DFT results

crystal  symmetry  functional  remark  E_f [eV atom⁻¹]
NiPd  P6̄m2  PBE  -  0.10
Li₂MgIn  Fm3̄m  MS2  -  -0.25
WMo₃Se₅Te₃  P3m1  MS2  doubtful: it includes the strain energy of another functional's geometry  -0.49
PdFeCoNi  Pmmm  SevenNet-0 (machine-learned potential)  -  0.03